- MoO₃ (R3, No. 146), temperature: 900, bands: hse06, carriers: electrons, doping: 19: strained cells' levels (r2SCAN, without spin-orbit coupling) electron deformation potential 1.1 eV
- Rh₇As₅Se₁₁ (R3, No. 146), temperature: 600, bands: hse06, carriers: electrons, doping: 19: strained cells' levels (r2SCAN, without spin-orbit coupling) electron deformation potential 3.2 eV
- Pb4MgSe5 (I4), temperature: 600, bands: hse06, carriers: electrons, doping: 19: strained cells' levels (r2SCAN, without spin-orbit coupling) electron deformation potential 1.3 eV
- Bi₂Nb₃Te₅ (I4̄3m, No. 217), temperature: 600, bands: hse06, carriers: electrons, doping: 19: strained cells' levels (r2SCAN, without spin-orbit coupling) electron deformation potential 0.8 eV
- OsSb2 (Pnnm), temperature: 300, bands: hse06, carriers: electrons, doping: 19: strained cells' levels (r2SCAN, without spin-orbit coupling) electron deformation potential 1.8 eV
- ordered SnTe₀.₂₅Se₀.₇₅ (Pm, No. 6), temperature: 900, bands: hse06, carriers: electrons, doping: 19: strained cells' levels (r2SCAN, without spin-orbit coupling) electron deformation potential 3.1 eV
- Co₃RhSn₃Ge₃Te₆ (R3̄, No. 148), temperature: 300, bands: hse06, carriers: electrons, doping: 19: strained cells' levels (r2SCAN, without spin-orbit coupling) electron deformation potential 2.4 eV
- Tl2SeS (P4/mbm), temperature: 300, bands: hse06, carriers: electrons, doping: 19: strained cells' levels (r2SCAN, without spin-orbit coupling) electron deformation potential 1.0 eV
- GaSbO₄ (I4₁md, No. 109), temperature: 300, bands: hse06, carriers: electrons, doping: 19: strained cells' levels (r2SCAN, without spin-orbit coupling) electron deformation potential 10.1 eV
- Na₂AgBi (Cmcm, No. 63), temperature: 600, bands: hse06, carriers: electrons, doping: 19: strained cells' levels (r2SCAN, without spin-orbit coupling) electron deformation potential 1.6 eV
- NaInTe2 (I-42d), temperature: 300, bands: hse06, carriers: electrons, doping: 19: strained cells' levels (r2SCAN, without spin-orbit coupling) electron deformation potential 2.7 eV
- Cu₂CdSiTeS₃ (Cm, No. 8): strained cells' levels (r2SCAN, without spin-orbit coupling) electron deformation potential 5.0 eV
- ordered Mg₀.₅Cd₀.₅Sb (P2₁2₁2₁, No. 19), temperature: 300, bands: hse06, carriers: electrons, doping: 19: strained cells' levels (r2SCAN, without spin-orbit coupling) electron deformation potential 1.4 eV
- Tl₂In₂Ga₂Te₉ (P4̄, No. 81), temperature: 600, bands: hse06, carriers: electrons, doping: 19: strained cells' levels (r2SCAN, without spin-orbit coupling) electron deformation potential 0.8 eV
- Sr₂Sn (Pnma, No. 62), temperature: 600, bands: hse06, carriers: electrons, doping: 19: strained cells' levels (r2SCAN, without spin-orbit coupling) electron deformation potential 2.3 eV
- ScSe₂ (C2/m, No. 12): strained cells' levels (r2SCAN, without spin-orbit coupling) electron deformation potential 1.6 eV